| compound | symmetry | case | method | remark | result | experiment |
|---|---|---|---|---|---|---|
| rhombohedral BaPt | R-3m | - | LAK | - | heat of formation -0.84 eV atom⁻¹ | - |
| orthorhombic Zn2HfO4 | Pbam | - | DFT-PBEsol | - | m_e* 0.30 m0 | - |
| orthorhombic CaYC4 | Cmmm | ε_[001] = +2%, uniaxial | DFT-HSE06 | without LO-TO splitting | highest-frequency Γ mode without LO–TO splitting 1868 cm^-1 | - |
| Cs2RbGaF6 | Fm-3m | - | DFT-HSE06 | - | calculated direct gap E_g,dir 8.508 eV | - |
| monoclinic ordered SrZn1.5Cd0.5O3 | C2 | - | TASK | - | calculated direct gap E_g,dir 2.221 eV | - |
| monoclinic ordered Pd2In0.5Ga0.5Al2 | C2/m | uniaxial [001] strain of -3%, laterally clamped | DFT-r2SCAN | - | density of electronic states g(E) within roughly 0.2 eV on either side of the Fermi level 0.232 states/eV per atom; strain-induced change in total energy 10.35 meV/atom; stress along the uniaxial loading direction (positive for tension) -6.922 GPa | - |
| tetragonal CuZn2GaS4 | I-4 | - | DFT-r2SCAN | - | calculated direct gap E_g,dir 1.635 eV | - |
| orthorhombic Sr2Mg3O5 | Immm | - | DFT-PBEsol | - | lowest zone-centre optic mode frequency (negative when imaginary) -102.5 cm^-1 | - |
| orthorhombic ordered Ba0.5Sr0.5NiSi | Imma | - | DFT-HSE06 | - | volume 25.3 Å^3/atom | - |
| Li2NaInCl6 | R3 | -0.8% biaxial strain in the (10-10) plane | PET-OMat-S (machine-learned potential) | - | lowest zone-centre optic mode frequency (negative when imaginary) 77.02 cm^-1 | - |
| trigonal ordered Mg0.5Hg0.5Se0.75Te0.25 | P3m1 | +1% biaxial strain parallel to (0001) | evGW@r²SCAN | - | calculated direct gap E_g,dir 0.818 eV | - |
| CdMgSeTe | I212121 | - | DFT-PBEsol | - | volume 30.3 Å^3/atom | - |
| orthorhombic GeO2 | Pna2_1 | - | DSH | - | calculated VBM–CBM gap 8.29 eV | GeO2 (rutile, P42/mnm): band gap 4.68 eV |
| tetragonal CrAu2Pd | P4/mmm | - | vdW-DF-cx | - | volume 15.7 Å^3/atom | - |
| orthorhombic Al2Te5 | Cmc2_1 | -1% biaxial strain parallel to (001) | HSE06+D3 | - | cell parameter a 4.102 Å; unit-cell parameter b 15.88 Å; c lattice constant 14.02 Å; mass per unit volume 5.033 g/cm³; average nearest-neighbor distance ⟨d_NN⟩ 2.652 Å; distance from tellurium to the closest atom in its first coordination shell 2.561 Å | - |
| Hf4Ga3Si5 | Cm | - | DFT-r2SCAN | without LO-TO splitting | highest-frequency Γ mode without LO–TO splitting 382 cm^-1 | - |